{"compound": "Hg8Mg23Bi2Te31", "space_group": "No. 6", "method": "HSEsol", "calculated VBM–CBM gap [eV]": 1.0}
{"compound": "AcSCl", "space_group": "No. 216", "method": "r²SCAN's harmonic phonons", "zero-point renormalization of the band gap at fixed lattice parameters (r2SCAN phonons) [meV]": -241, "electron–phonon band gap shift at room temperature from r2SCAN phonons, excluding thermal expansion [meV]": -479}
{"compound": "Bi8Sr7O24", "space_group": "No. 1", "method": "SCAN", "E_f [eV per atom]": -1.8}
{"compound": "NbTa2C2S (0001)", "space_group": "No. 194", "method": "r2SCAN meta-GGA", "remark": "on (0001), with the saddle 0.57 eV below the gas", "kinetic barrier to dissociative adsorption of H2O gas with the r2SCAN meta-GGA [eV]": 0.00}
{"compound": "ordered Mg0.75Zn0.25O", "space_group": "No. 139", "method": "r²SCAN+rVV10", "shear modulus [GPa]": 121, "elastic modulus [GPa]": 295}
{"compound": "Pb2BaTeSe2", "space_group": "No. 164", "method": "r²SCAN+rVV10", "volume [A^3/atom]": 33}
{"compound": "ReMgN2", "space_group": "No. 194", "method": "r2SCAN meta-GGA", "E_f [eV per atom]": -0.4}
{"compound": "Os2RuZr3B3 (210)", "space_group": "No. 51", "method": "r2SCAN meta-GGA", "surface energy per unit area [J/m²]": 3.0}
{"compound": "Mg24HgZn7O32", "space_group": "P4/mmm", "method": "HSEsol", "calculated VBM–CBM gap [eV]": 2.6}
{"compound": "Al16Zn8Li16Se37S2", "space_group": "No. 1", "method": "r2SCAN meta-GGA", "bulk modulus K [GPa]": 40}
{"compound": "Nb6Tc7Al", "space_group": "R-3", "system": "(14-50) surface", "method": "r2SCAN meta-GGA", "surface energy per unit area [J/m²]": 2.8}
{"compound": "B14O", "space_group": "R3m", "method": "r2SCAN meta-GGA", "magnetic moment per atom [μB/atom]": 0.0}
{"compound": "Sb2TeSe2", "space_group": "No. 160", "method": "HSE06 hybrid DFT", "calculated VBM–CBM gap [eV]": 0.6}
{"compound": "Ru3Zr4FeTe4", "space_group": "No. 121", "method": "r²SCAN+rVV10", "bulk modulus K [GPa]": 154}
{"compound": "VHf2YO8", "space_group": "No. 23", "method": "r2SCAN meta-GGA", "density [g/cm^3]": 7.44, "cohesive energy of the solid [eV per atom]": 7.16}
{"compound": "AgTaF8", "space_group": "P-1", "method": "r²SCAN+rVV10", "magnetic moment per atom [μB/atom]": 0.0}